## the gas-phase reaction Ru(C2H5)Cp(CO) + Si(OH)(OSiH3)3 → RuH(OSi(OSiH3)3)(C2H5)Cp(CO), second reactant: a molecular model of a lone silanol; surface modeled: silica
PBE0-D3(BJ)//ωB97X-D3(BJ) results
remark: not checked against measurements
activation enthalpy at 298 K (from separated reactants, singlet path): 61.7 kJ/mol

## the gas-phase reaction [ZnH(vinyl)]2 → 2 ZnH(vinyl)
a collision-limit estimate on ωB97M-V//PBE0-D3(BJ) results
remark: not checked against measurements; at the collision or kT/h limit
log10 of an upper bound on the high-pressure rate constant in s⁻¹ (200 °C): 13.0

## NH₃ adsorbed on (110)-oriented molybdenum after prior adsorption of 1.7 C₅H₅ groups per nm², 1.75 nm² cell
RPBE//rev-vdW-DF2 results
remark: the same calculation in rev-vdW-DF2 missed its lab check on clean surfaces; the clean surface's cell may differ in width
change in adsorption energy from the clean surface (positive if weaker): 0.30 eV

## the gas-phase dissociation Rh(SiH3)(CO)4⁺ → Rh(SiH3)(CO)3 + CO⁺
ωB97M-V//ωB97X-D3(BJ) results
remark: not checked against measurements
dissociation energy at 0 K: 7.05 eV

## interstitially incorporated Pt in amorphous Ta₅₀Si₂₀N₃₀, relaxed from the largest voids, mean over sites
r2SCAN results
remark: a learned potential made the glass
Bader charge of Pt (at the easiest hop's saddle): -1.54 e
Bader volume of Pt (at the easiest hop's saddle): 21.9 Å³
magnetic moment of Pt (at the easiest hop's saddle): 0.0 μB
distance from Pt to its nearest atom (at the easiest hop's saddle): 2.25 Å

## B1-MgO/B1-BeO (110) superlattice, 2 and 2 cation planes in turn, stress-free
LDA results
remark: not checked against measurements; the rock-salt cell is probably only metastable
energy relative to 0.5 rock-salt MgO + 0.5 wurtzite BeO: 456.3 meV per formula unit

## reaction Ti(N(CH3)2)2(NH)* → Ti(N(CH3)2)2* + NH* on N/Ti-terminated TiN(100)
harmonic transition-state theory on RPBE//rev-vdW-DF2 results
log10 of the forward rate constant in s⁻¹ (200 °C): -15.3
log10 of the forward rate constant in s⁻¹ (300 °C): -10.5
log10 of the forward rate constant in s⁻¹ (400 °C): -7.1
log10 of the backward rate constant in s⁻¹ (300 °C, per site at unit coverages): 4.8

## diamond (C), Cᵢ-Cᵢ pair, charge -1, spin 1/2, about C1 symmetry, nucleus: C with 4 C at 1.53 to 1.55 Å, 2.4 Å from the atom with the most spin
HSE06 results
isotropic ¹³C hyperfine coupling a: 31.8 MHz
axial ¹³C hyperfine coupling b (A∥ = a + 2b): 1.82 MHz
net spin on the atom (in its Voronoi cell): 0.021 electrons
net s spin on the atom (in its PAW sphere): 0.004 electrons
net p spin on the atom (in its PAW sphere): 0.009 electrons

## cubic aluminum antimonide AlSb (space group F4̄3m, no. 216), intrinsic SF on (111), under 3% compressive strain along the plane's normal, counting the work against that constant stress, repeated every 48 Å
TASK on r2SCAN geometries results
remark: not checked against measurements; a shift away from the gap comes only from the repetition
computed band gap narrowing: -0.015 eV
valence band edge relative to the perfect crystal's: -0.006 eV
conduction band edge relative to the perfect crystal's: 0.009 eV

## Si(111), with one CH3 on each top Si atom, recoil ejection of Si(CH3) from the surface, kick along the outward normal to the group Si(CH3) as a whole, which has 3 Si-Si bonds to the surface and whose Si lies 2.30 Å below the highest atom, 1.15 nm² cell at 0 K
HSE06 on r2SCAN geometries results
remark: the same calculation in r2SCAN missed its lab check on differences between elements' cohesive energies
frozen-atom removal energy (to take neutral Si(CH3) far away with every atom frozen): 6.71 eV

## gaseous CF3COOH⁻, doublet, anion of: trifluoroacetic acid
ωB97X-D3(BJ) results
remark: the ion is at best metastable
lowest Hirshfeld spin population on one F atom: 0.01
highest Hirshfeld spin population on one F atom: 0.04
lowest Hirshfeld spin population on one C atom: 0.11
highest Hirshfeld spin population on one C atom: 0.47
Hirshfeld spin population on the OH group: 0.09
Hirshfeld spin population on the O atom that bears no H: 0.27

## gaseous Si(OMe)2(OiPr)⁻, singlet, anion of: isopropoxodimethoxosilicon
ωB97X-D3(BJ) results
shortest Si-O distance (center to ligand): 1.722 Å
longest Si-O distance (center to ligand): 1.757 Å
smallest O-Si-O angle: 95 degrees
largest O-Si-O angle: 101 degrees

## H interstitial in an amorphous In-Ga mixed oxide (In:Ga = 1:5 by moles of metal), charge +1, as a hydroxyl whose O is bonded to Ga at 2.00 Å, In at 2.23 Å, Ga at 2.26 Å, with the next O 1.86 Å from H
r2SCAN results
remark: a learned potential made the glass; this method's wavenumbers just missed their lab check
harmonic O-H stretch wavenumber: 3413 cm-1
O-H bond length: 0.981 Å
Bader charge of H: 0.61 e

## cubic Ta (space group Im3̄m, no. 229), self-supporting film (orientation (110), thickness 1.17 nm), 5 atomic layers
r2SCAN results
relaxed interlayer spacing (layers 1 and 2 from the top): 2.228 Å
relaxed interlayer spacing (layers 2 and 3 from the top): 2.338 Å
relaxed interlayer spacing (layers 3 and 4 from the top): 2.338 Å

## gas-phase dissociation GeH2(py) → GeH(py) + H, py: pyridine
r2SCAN-D4//ωB97X-D3(BJ) results
remark: not checked against measurements
bond dissociation energy at 0 K: 2.68 eV

## Au (space group Fm-3m), Re on Au's site at the top of the slip by 1/6[11-2] on (111)
r2SCAN results
magnetic moment of Re (on the site nearest the fault plane): 2.24 μB
magnetic moment of Re (far from the fault): 2.06 μB

## amorphous HfO₂/amorphous SiO₂ heterostructure, Si atom (bonded to 3 O at 1.63 to 1.68 Å and 1 Si at 2.58 Å; 1.4 Å from the defect's centre; 2.0 Å into the amorphous SiO2 from the interface) at an O vacancy (charge 0; 3.1 Å into the amorphous SiO2 from the interface) in a stack
PBEsol ΔSCF on HSE06 geometries results
remark: atoms' shifts narrowly missed their lab check; one small model of the interface; the frozen core made Si's shifts 12% too large in test molecules
core-level Si 2p binding-energy shift (relative to the mean line inside the amorphous SiO2 without the defect): -0.35 eV
initial-state part of the Si 2p shift (relative to the mean line inside the amorphous SiO2 without the defect): 0.43 eV
final-state (screening) part of the Si 2p shift (relative to the mean line inside the amorphous SiO2 without the defect): -0.78 eV

## Si(OEt)4 adsorbed on chlorinated monoclinic HfO2(-111), with 2.3 terminal Cl and 6.9 bridging Cl per nm², coverage 0.76 per nm², intact
rev-vdW-DF2//r2SCAN+rVV10 results
remark: not checked against measurements
adsorption energy (negative if bound): -0.65 eV

## amorphous phase of In-Ga-Zn-O with 2:1:2 cation stoichiometry, O atom (bonded to 1 In, 1 Ga and 2 Zn; 2.96 Å from the defect) at an O vacancy (charge 0; the missing O was bonded to 1 In and 3 Zn; nearest metals Zn at 1.5 Å, Zn at 1.6 Å, In at 2.0 Å, Zn at 3.1 Å and Ga at 3.6 Å)
r2SCAN results
remark: such values missed their lab check; a learned potential made the glass
quadrupole coupling C_Q of ¹⁷O: -2.25 MHz
field-gradient asymmetry η: 0.04

## wurtzite GaN, point defect Cuᵢ
HSE06 + a hydrogenic model with r2SCAN's band mass results
remark: a lower state may be missing; less sure for a partly filled d or f shell; the host's gap may be too narrow; this method missed its lab check
transition level above valence band (+1/0): 3.19 eV
transition level below conduction band (+1/0): 0.03 eV

## amorphous In-Ga oxide (In:Ga = 3:1), O atom (bonded to 3 In; to 3 In and 1 Ga without the defect; 3.85 Å from the defect) at interstitial H (charge -1; as H on metal; nearest metals In at 1.9 Å, In at 2.0 Å, In at 3.2 Å, In at 3.4 Å and In at 3.5 Å)
r2SCAN results
remark: such values missed their lab check; a learned potential made the glass; usually not the lowest form at this charge; the sign means little, as η is near 1
quadrupole coupling C_Q of ¹⁷O: 3.62 MHz
field-gradient asymmetry η: 0.97

## cyclo[CH(O)CHCHCHCHCHCHCH]* → cyclo[CHCHCHCHCHCHCHCH]* + O* on Cu(111)
rev-vdW-DF2 results
remark: not checked against measurements
reaction energy (each species adsorbed separately): -0.63 eV

## amorphous In-Ga-Zn oxide (In:Ga:Zn = 1:1:4), O atom (neighbours Zn at 1.93 Å (which has 4 O), Zn at 1.95 Å (4 O), Zn at 1.99 Å (4 O), Zn at 2.03 Å (3 O); 2.96 Å from the defect) at an O vacancy (charge 0; the missing O was bonded to 1 In, 1 Ga and 1 Zn; nearest metals In at 1.1 Å, Zn at 1.8 Å, Ga at 2.9 Å, Zn at 3.1 Å and Zn at 3.3 Å)
r2SCAN results
remark: not checked against measurements; a learned potential made the glass; with the core hole its sign may differ
initial-state O 1s binding-energy shift (relative to its element's mean in the defect-free film): 0.26 eV
initial-state O 1s binding-energy shift (relative to the same atom without the defect): -0.17 eV

## hydrogen-passivated (2×1) reconstruction of the silicon (001) surface, outside the reaction site, reaction H* + Cl* → HCl(g) (recombinative desorption) at neighbouring atoms of two dimers in one row (Si-H and Ge-Cl), 2.36 nm² cell
transition-state theory on HSE06-D3(BJ)//r2SCAN+rVV10 with a CCSD(T) cluster correction results
remark: r2SCAN+rVV10 missed its lab check on barriers; a lower path may exist; the saddle may be that of another motion
log10 of the rate constant of crossing the barrier in s⁻¹ (400 °C): -5.8
log10 of the rate constant of crossing the barrier in s⁻¹ (600 °C): -1.1
log10 of the rate constant of crossing the barrier in s⁻¹ (800 °C): 1.8
log10 of the rate constant of crossing the barrier in s⁻¹ (1000 °C): 3.9

## the reaction CHCHCHCCH* → CHCCH* + C2H2* on Si-terminated TaSi2(10-12)
optB88-vdW//rev-vdW-DF2 results
remark: the same calculation in rev-vdW-DF2 missed its lab check
activation barrier from the adsorbed reactant: 1.02 eV

## gaseous YMe2, name: dimethylyttrium
PBE0-D3(BJ)//ωB97X-D3(BJ) results
remark: not checked against measurements
vertical ionization energy: 5.81 eV
adiabatic ionization energy: 5.73 eV
vertical electron affinity: 0.76 eV
adiabatic electron affinity: 0.81 eV
anion vertical detachment energy: 0.80 eV

## interstitial H near the interface of SiO₂ on the polar faces of 4H-SiC, 1.1 Å into the amorphous SiO2 from interface 2, the C face, (000-1), of 4H-SiC against SiO2, bonded to 1 O at charge +1, bonded to 1 O at charge -1, Fermi level at the VBM of 4H-SiC, against H2 molecules
HISS results
remark: one site in one model; probably a metastable form; the H stays a proton, with its electrons on the stack's own atoms; its depth differs with its charge; not checked against measurements
formation energy (charge -1): 0.93 eV

## the gas-phase dissociation Hacac⁺ → CH3C(O)CHC(CH2)OH + H⁺, parent molecule: acetylacetone (enol)
ωB97M-V//ωB97X-D3(BJ) results
remark: not checked against measurements
dissociation energy at 0 K: 8.67 eV

## +2 charged peroxide defect (self-trapped holes) in amorphous indium gallium zinc oxide (In:Ga:Zn = 10:1:1), on atoms within a few Å of an O site at the top of the valence band, originally bonded to Ga at 1.89 Å, In at 2.10 Å, In at 2.25 Å, In at 2.38 Å
HISS results
remark: a learned potential made the glass; not checked against measurements, and a related check on crystals missed; one site in one model; includes a lasting rearrangement of the glass
transition level below conduction band (+2/0): 1.70 eV
transition level above valence band (+2/0): 1.34 eV

## amorphous phase of In-Ga-Zn-O with 2:1:1 cation stoichiometry, In atom (bonded to 6 O at 2.05 to 2.63 Å), defect-free, quenched sample 4
r2SCAN results
remark: such values missed their lab check, which had only other elements; a learned potential made the glass
quadrupole coupling C_Q of ¹¹⁵In: -210 MHz
field-gradient asymmetry η: 0.62

## polar orthorhombic Hf₀.₅Zr₀.₅O₂ (S.G. 29, Pca21), 4.69% O site vacancies, uncompensated, stress-free, one quasi-random Hf16Zr16O61 cell, single domain, axis 1 the long one and 3 along the polarization as counted from fluorite
r2SCAN results
remark: not checked against measurements
elastic constant C44: 90 GPa
elastic constant C55: 89 GPa
elastic constant C66: 129 GPa

## reaction Ti(N(CH3)2)Cl* → TiCl* + N(CH3)2* on Al-terminated Al3Ti(110)
rev-vdW-DF2 results
remark: the program warned about an electronic state
Ti-N distance in the transition state (breaking bond): 2.65 Å
magnitude of the transition state's imaginary frequency (rigid slab): 140 cm-1
net Bader charge on the adsorbate in the transition state: -0.70 e
zero-point correction to the forward barrier: -0.04 eV